First-principles data

HSE06 hybrid DFT run on SrYAl3O7 (space group Cmm2) finished: high-frequency dielectric constant = 2.95, refractive index n = 1.72, birefringence = 0.026, sub-bandgap reflectance = 0.070, electronic dipole polarizability = 14.6 Å³ per formula unit
r²SCAN with spin–orbit coupling run on SmTe2 (space group P4/nmm) (remark: The undoped crystal's own electrons and holes change the coefficient by 10 μV/K or more up to 10²⁰ per cm³ at 300 K, up to 10²¹ at 600 K and up to 10²¹ at 900 K, and the second set's often at heavier doping and lower temperature too. Those values hang on the overlap, and on giving electrons and holes the same relaxation time. r2SCAN can close a real gap) finished: σ/τ at zero doping and T = 300 K = 440 ×10¹⁸ per Ω m s, σ/τ at zero doping and T = 600 K = 440 ×10¹⁸ per Ω m s, σ/τ at zero doping and T = 900 K = 440 ×10¹⁸ per Ω m s
r2SCAN meta-GGA run on SrAlO(BO3) (space group Pccn) finished: calculated Eg^dir = 4.97 eV
r2SCAN meta-GGA run on hexagonal magnesium diboride, at 600 K finished: median vg (heat carriers, highest-κ direction) = 5.5 km s⁻¹, median lifetime of the phonons responsible for heat conduction along the easiest heat-flow direction = 1.2 ps
r2SCAN meta-GGA run on Al2SnO5 (space group Cmcm, #63) finished: εs = 15.7
r²SCAN with spin–orbit coupling run on Cu2ZnSnSe3S (space group Cm, #8), holes (remark: The undoped crystal's own electrons and holes change the coefficient by 10 μV/K or more up to 10¹⁹ per cm³ at 300 K, up to 10²⁰ at 600 K and up to 10²⁰ at 900 K, and the second set's often at heavier doping and lower temperature too. Those values, of which some even have their sign reversed, hang on the gap, and on giving electrons and holes the same relaxation time. r2SCAN usually makes a gap too narrow. HSE06 gives these bands a gap of 0.68 eV) finished: maximum power factor divided by relaxation time at 300 K = 14 ×10¹⁰ W/(m K² s), maximum power factor divided by relaxation time at 600 K = 43 ×10¹⁰ W/(m K² s), maximum power factor divided by relaxation time at 900 K = 70 ×10¹⁰ W/(m K² s)
r2SCAN meta-GGA run on tantalum oxyphosphate (TaO(PO4)) (space group Cc, #9) finished: 44 component of the elastic stiffness tensor in Voigt notation = 31.0 GPa, 55 component of the elastic stiffness tensor in Voigt notation = 111 GPa, 66 component of the elastic stiffness tensor in Voigt notation = 65.7 GPa, 15 component of the elastic stiffness tensor in Voigt notation = -75.5 GPa, 25 component of the elastic stiffness tensor in Voigt notation = -0.4 GPa, 35 component of the elastic stiffness tensor in Voigt notation = 0.2 GPa
r2SCAN meta-GGA run on AgAuAl2Te4 (space group I-42m, #121) finished: Kurtz–Perry effective second-harmonic generation coefficient dKP = 48.8 pm/V, maximum SHG coefficient d for parallel pump and harmonic polarizations = 66.6 pm/V, Miller's ratio = 0.100 pm/V
r²SCAN with spin–orbit coupling run on HgSbAs (space group R3m, #160) (remark: The undoped crystal's own electrons and holes change the coefficient by 10 μV/K or more up to 10²¹ per cm³ at 300 K, up to 10²¹ at 600 K and up to 10²¹ at 900 K, and the second set's often at heavier doping and lower temperature too. Those values, of which some even have their sign reversed, hang on the overlap, and on giving electrons and holes the same relaxation time. r2SCAN can close a real gap. HSE06 gives these bands no gap) finished: σ/τ at zero doping and T = 300 K = 130 ×10¹⁸ per Ω m s, σ/τ at zero doping and T = 600 K = 130 ×10¹⁸ per Ω m s, σ/τ at zero doping and T = 900 K = 140 ×10¹⁸ per Ω m s
PBEsol with spin–orbit coupling run on La2NiPt3Si4 (space group P-4m2, #115) finished: median phonon energy weighted by contribution to the resistivity at 77 K = 9.0 meV
r2SCAN meta-GGA run on wülfingite (zinc hydroxide) (remark: signs depend on the cell's orientation) finished: second-harmonic generation coefficient d14 = 0.18 pm/V
r2SCAN meta-GGA run on copper uranate (CuUO4) (space group P21/c, #14), at 600 K finished: phonon thermal conductivity in the a direction inside one 100 nm grain = 3.8 W m⁻¹ K⁻¹, b-axis κph within one 100 nm crystallite = 3.0 W m⁻¹ K⁻¹, lattice thermal conductivity along the c axis within a single 100 nm grain = 2.8 W m⁻¹ K⁻¹
PBEsol with spin–orbit coupling run on CaCu5-type SrPt5 finished: electrical resistivity along the a axis at 300 K = 26 μΩ cm, c-axis resistivity at 300 K = 19 μΩ cm
r2SCAN meta-GGA run on Tb2OSeF2 (space group P63/m), at 600 K finished: 3rd-order/2nd-order force ratio in percent for thermal displacements with classical statistics = 22, percentage contribution of four-phonon processes to the scattering of heat-carrying phonons = 9, Wigner coherence term as a percentage of total κL = 22
r²SCAN with spin–orbit coupling run on aluminum niobate (AlNbO4) (space group C2/m, #12), holes (remark: The holes are so heavy that they may hop rather than move in bands, which the calculation assumes) finished: Seebeck coefficient at 600 K and a carrier concentration of 1e+18 cm⁻³ = 769 uV/K, Seebeck coefficient at 600 K and a carrier concentration of 1e+19 cm⁻³ = 571 uV/K, Seebeck coefficient at 600 K and a carrier concentration of 1e+20 cm⁻³ = 372 uV/K, Seebeck coefficient at 600 K and a carrier concentration of 1e+21 cm⁻³ = 171 uV/K
r²SCAN+U run on Ba2La2Mn4O11 (space group Cmmm) finished: net spin moment = 0.00 μB per atom
r²SCAN+rVV10 run on BaMg2Se3 (space group Immm, #71) (remark: without LO-TO splitting) finished: maximum zone-center phonon frequency (no LO-TO splitting) = 288 cm-1
r2SCAN meta-GGA run on Cu2InGaS4 (space group I-4, #82), at 300 K finished: frequency at which the normalised accumulated lattice thermal conductivity for 100 nm crystallites reaches 50% = 49 cm-1, frequency at which the normalised accumulated lattice thermal conductivity for 100 nm crystallites reaches 90% = 89 cm-1
r2SCAN meta-GGA run on Ba3PtAl10O20 (space group C2/m, #12) finished: RMS atomic displacement (Al, a axis, 298 K) = 0.067 angstrom, root-mean-square displacement of aluminum atoms along b at 298 K = 0.064 angstrom, u_rms of Al along c at 298 K = 0.062 angstrom, RMS atomic displacement (O, a axis, 298 K) = 0.085 angstrom, root-mean-square displacement of oxygen atoms along b at 298 K = 0.080 angstrom, u_rms of O along c at 298 K = 0.082 angstrom
r²SCAN+rVV10 run on ordered Cd0.5Zn0.5Te (space group R3m, #160) (remark: without LO-TO splitting) finished: maximum zone-center phonon frequency (no LO-TO splitting) = 176 cm-1
r2SCAN meta-GGA run on Ca2HfZrO6 (space group P21/c, #14) finished: RMS atomic displacement (Zr, a axis, 298 K) = 0.059 angstrom, root-mean-square displacement of zirconium atoms along b at 298 K = 0.057 angstrom, u_rms of Zr along c at 298 K = 0.059 angstrom, RMS atomic displacement (O, a axis, 298 K) = 0.081 angstrom, root-mean-square displacement of oxygen atoms along b at 298 K = 0.082 angstrom, u_rms of O along c at 298 K = 0.085 angstrom
r²SCAN+rVV10 run on Tl2Pb(SeO4)2 (space group R-3m, #166) (remark: has imaginary modes; without LO-TO splitting) finished: maximum zone-center phonon frequency (no LO-TO splitting) = 866 cm-1
r²SCAN+rVV10 and r²SCAN run on MgCdSeS (space group P3m1) finished: 11 component of the elastic stiffness tensor in Voigt notation = 80.0 GPa, 12 component of the elastic stiffness tensor in Voigt notation = 48.7 GPa, 13 component of the elastic stiffness tensor in Voigt notation = 41.7 GPa, 33 component of the elastic stiffness tensor in Voigt notation = 87.3 GPa, 44 component of the elastic stiffness tensor in Voigt notation = 14.1 GPa, 14 component of the elastic stiffness tensor in Voigt notation = -0.7 GPa
r2SCAN meta-GGA run on CaCuIn2 (space group Cmcm) finished: bulk resistivity at room temperature = 15.0 μΩ cm